When the O_F defect in cubic perovskite KNiF3 (16.7% O) is calculated with PBE+U (remark: not the ground state), the total spin moment ms of the cell is 4.912 μ_B and the largest on-site spin moment is 1.789 μ_B.